DFT results

Ru(0001)-(2×2) with 0.25 ML of O in hcp sites, Si atom (in Cl3Si; bonded to 3 Cl, and to 2 Ru of the surface) of the adsorbed product of the step Si2Cl6 → SiCl3* + SiCl3* (SiCl3 = trichlorosilyl), at a coverage of 0.99/nm² by PBEsol ΔSCF on r2SCAN+rVV10 geometries (remark: not checked against measurements; the product may have lower forms) -> Si 2p3/2 binding energy shift with respect to Si bound to 3 Cl and another Si in gaseous Si₂Cl₆ (adsorbate-free surface's work function added) -2.17 eV
clean monoclinic HfO₂(001) surface, Si atom (bonded to N and 3 C; Si-N 1.72 Å, Si-C 1.85 to 1.93 Å) of intact adsorbed SiMe3(NHSiMe3), at a coverage of 0.95/nm² by HSE06 ΔSCF on r2SCAN+rVV10 geometries (remark: not checked against measurements; the surface is metastable, as it has a lower form; at best metastable, as a reacted form is lower; a bond of the surface opens) -> Si 2p3/2 CLS vs. Si bonded to N and 3 C in gas-phase SiMe3(NHSiMe3) 0.39 eV
amorphous SiO₂ with 4.1 OH groups/nm², Si atom (in a molecule with no bond to the surface; bonded to 4 I) of intact adsorbed SiI4, at a coverage of 0.69/nm² by HSE06 ΔSCF on r2SCAN+rVV10 geometries (remark: not checked against measurements; one small patch, and a learned potential made the glass; the surface is metastable, as it has a lower form) -> Si 2p3/2 CLS relative to Si coordinated to 4 I in an isolated SiI₄ molecule -0.70 eV
adsorbate-free (100) surface of Si₀.₅Ge₀.₅ with p(2×2)-ordered tilted dimers, Si atom (in Cl5Si2; bonded to 3 Cl and Si) of reacted Si2Cl6 (split into Cl5Si2 (on Ge) and Cl (on Si)), at a coverage of 0.82/nm² by PBEsol ΔSCF on r2SCAN+rVV10 geometries (remark: not checked against measurements; one random arrangement of the alloy; other products may be lower) -> Si 2p3/2 binding energy shift relative to Si bonded to 3 Cl and Si in gas-phase Si₂Cl₆ -1.49 eV
bare β-Ga2O3(010), Si atom (bonded to 3 C and Cl) of intact adsorbed SiMe3Cl, coverage 0.73 per nm² by r2SCAN ΔSCF on r2SCAN+rVV10 geometries (remark: not checked against measurements; the surface is metastable, as it has a lower form; at best metastable, as a reacted form is lower) -> Si 2p3/2 XPS chemical shift vs. Si bonded to 3 C and one Cl in gas-phase TMCS 0.76 eV, Si 2p3/2 ΔEi, initial-state part, relative to Si bonded to 3 C and Cl in gaseous TMCS 1.76 eV, final-state (screening) part of the Si 2p3/2 shift relative to Si bonded to 3 C and Cl in gaseous SiMe3Cl -1.00 eV
bare Si(100) slab with p(2×2) dimer buckling, Si atom (in C4H12NSi; bonded to 2 H and N, and to Si of the surface) of reacted SiH2(NEt2)2 (split into C4H12NSi (on Si) and C4H10N (on Si)), at a coverage of 0.42/nm² by PBEsol ΔSCF on r2SCAN+rVV10 geometries (remark: not checked against measurements; other products may be lower) -> silicon 2p3/2 core-level binding-energy shift relative to gas-phase BDEAS Si bonded to 2 H and 2 N -0.01 eV
hydroxylated monoclinic ZrO₂(1̄11) surface (4.5 bridging OH/nm²), Si atom (bonded to 4 O, and to O of the surface) of intact adsorbed Si(OEt)4, at a coverage of 0.75/nm² by r2SCAN ΔSCF on r2SCAN+rVV10 geometries (remark: not checked against measurements; a bond of the surface opens) -> core-level Si 2p3/2 binding-energy shift (relative to Si bonded to 4 O in gaseous Si(OEt)4) 0.15 eV, initial-state part of the Si 2p3/2 shift (relative to Si bonded to 4 O in gaseous Si(OEt)4) 1.58 eV, final-state (screening) part of the Si 2p3/2 shift (relative to Si bonded to 4 O in gaseous Si(OEt)4) -1.43 eV
bare C54-TiSi2(001), Si atom (in C2H6ClSi; bonded to 2 C and Cl, and to Si of the surface) of reacted SiMe2Cl2 (split into C2H6ClSi (on Si and Ti) and Cl (on Ti)), coverage 0.64 per nm² by PBEsol ΔSCF on r2SCAN+rVV10 geometries (remark: not checked against measurements; the thin slab distorts; the surface is metastable, as it has a lower form; other products may be lower) -> core-level Si 2p3/2 binding-energy shift (relative to Si bonded to 2 C and 2 Cl in gaseous SiMe2Cl2, after adding the adsorbate-free surface's work function) -3.26 eV